Calculations on scandium vanadate (110) on a Cu$_2$CdSiS$_4$(110) substrate with r2SCAN+rVV10 yield a separation work of 0.453 J m-2, a shortest distance across the interface of 2.12 Å and an interface dipole Δ of 0.0871 eV.
With r2SCAN+rVV10, we obtain for Ti$_3$B$_4$(001) on a titanium(0001) substrate a separation work of 3.62 J m-2, a shortest distance across the interface of 2.64 Å and a ΔΦ (Ti$_3$B$_4$ relative to Ti) of -0.983 eV.
Calculations on Fd-3m ZnCr2O4(111) on R-3m Al4C3(0001) with r2SCAN+rVV10 yield a separation work of 0.675 J m-2, a shortest distance across the interface of 1.77 Å and an interface dipole Δ of 0.593 eV.
With r2SCAN+rVV10, we obtain for titanium carbide (100) on a gadolinium orthogallate (001) substrate (remark: this method failed a lab check: work of separation) a separation work of 1.64 J m-2.
With r2SCAN+rVV10, we obtain for Im-3m Nb(110) on C2/m Nb2Se(001) a separation work of 2.82 J m-2, a shortest distance across the interface of 2.73 Å and a ΔΦ (Nb relative to Nb$_2$Se) of 1.01 eV.
Calculations on AuSn(10$\bar{1}$1) on a ruthenium monosilicide (100) substrate with r2SCAN+rVV10 (remark: this method failed a lab check: work of separation) yield a separation work of 2.41 J m-2.
Calculations on rubidium fluoride (100) on a cubic lead titanate (100) substrate with r2SCAN+rVV10 yield a separation work of 1.64 J m-2, a shortest distance across the interface of 2.09 Å and an interface dipole Δ of -2.47 eV.
With r2SCAN+rVV10, we obtain for silver(111) on an Ag$_2$ZnSiS$_4$(010) substrate (remark: this method failed a lab check: work of separation) a separation work of 0.870 J m-2.
With r2SCAN+rVV10, we obtain for platinum(100) on a FeNi(001) substrate a separation work of 5.46 J m-2, a shortest distance across the interface of 2.52 Å and a ΔΦ (Pt relative to FeNi) of 0.999 eV.
With r2SCAN+rVV10, we obtain for I4/mcm Ta5Si3(211) on P21/c Bi2O3(11-1) (remark: this method failed a lab check: work of separation) a separation work of 2.29 J m-2.
With r2SCAN+rVV10, we obtain for a silver(001) coating on hafnium germanate (001) (scheelite structure) (remark: this method failed a lab check: a work of adhesion's change between two substrates) an ideal work of separation (W$_{sep}$) of 0.600 J m-2, a W$_{adh}$ (upper limit 2 × metal surface energy) of 0.602 J m-2 and an equilibrium contact angle of 122 degrees.
Calculations on yttrium fluoride (010) on a gallium phosphide (110) substrate with r2SCAN+rVV10 yield a separation work of 0.295 J m-2, a shortest distance across the interface of 1.91 Å and an interface dipole Δ of -0.168 eV.
With r2SCAN+rVV10, we obtain for copper gallium sulfide (110) on an InGaSb$_2$(100) [zincblende (110)] substrate a separation work of 0.440 J m-2, a shortest distance across the interface of 2.51 Å and an interface dipole Δ of 0.760 eV.
With r2SCAN+rVV10, we obtain for SrZn$_2$P$_2$(10$\bar{1}$1) on a barium stannate (100) substrate a separation work of 1.73 J m-2, a shortest distance across the interface of 2.20 Å and an interface dipole Δ of -0.0587 eV.
With r2SCAN+rVV10, we obtain for rhodium(100) on a copper gallium telluride (103) substrate (remark: this method failed a lab check: work of separation) a separation work of 3.04 J m-2.
With r2SCAN+rVV10, we obtain for Si$_2$CN$_4$(100) on a trigonal silica(01$\bar{1}$1) substrate a separation work of 2.50 J m-2, a shortest distance across the interface of 1.61 Å and an interface dipole Δ of 0.469 eV.